Computed values

SiHF3(ads) → SiF3(ads) + H(ads) on the W(110) surface | optB88-vdW//rev-vdW-DF2 (remark: not checked against measurements) | reaction energy for separately adsorbed reactants and products: -1.51 eV
underdense amorphous InGaZnO4 of density 5.24 g/cm³, Zn atom (neighbours O at 1.87, 1.91 and 1.99 Å; H at 1.74 Å; nearest metal Ga at 2.84 Å; 1.74 Å from the defect) at interstitial H (charge 0; as H on metal; nearest metals Zn at 1.7 Å, Zn at 1.8 Å, In at 3.0 Å, Zn at 3.1 Å and Ga at 3.5 Å) | HSE06 on r2SCAN geometries (remark: a learned potential made the glass; the structure isn't a minimum in HSE06; this form is never the stable one in HSE06) | spin-up minus spin-down s-electron count in the atomic PAW sphere: -0.002 electrons | p spin population ρ_p inside the atom's PAW sphere: 0.036 electrons | d spin density integrated over the atom's PAW sphere: 0.051 electrons
CaF2(111), ligand transfer F* + AlCl(CH3)2 → Cl* + AlF(CH3)2, which hands Cl to a top Ca atom (originally bonded to 7 F), 1.52 nm² cell | transition-state theory on RPBE//r2SCAN+rVV10 (remark: r2SCAN+rVV10 missed its lab check on barriers; a higher saddle may lie on the way; a lower path may exist; the products lie above the transition state) | log10 of the rate per vacant site in s⁻¹ for barrier crossing from the gas phase, 1 Torr and 350 °C: -2.8 | log10 k (k in s⁻¹) at 150 °C, starting from the adsorbed state: 3.1 | log10 k (k in s⁻¹) at 250 °C, starting from the adsorbed state: 4.9 | log10 k (k in s⁻¹) at 350 °C, starting from the adsorbed state: 6.1
bare Rh(111) surface, reaction MoCl5 → MoCl4* + Cl*, 0.99 nm² cell | optB88-vdW//r2SCAN+rVV10 (remark: not checked against measurements; its electronic state is in doubt; r2SCAN+rVV10's magnetism here may be an artefact) | energy change from isolated reactants to adsorbed products, surface annealed: -4.50 eV